compound; case; method; remark; ¹⁷O NMR quadrupolar coupling parameter C_Q [MHz]
low-density a-InGaZnO4 model with ρ = 5.53 g·cm⁻³; "O atom (bonded to 3 In and 1 Zn; 2.83 Å from the defect) at interstitial H (charge -1; as H on metal; nearest metals In at 1.9 Å, In at 2.3 Å, Ga at 3.2 Å, In at 3.2 Å and In at 3.3 Å)"; HSE06 on r²SCAN geometries; "such values missed their lab check; a learned potential made the glass; usually not the lowest form at this charge"; 1.98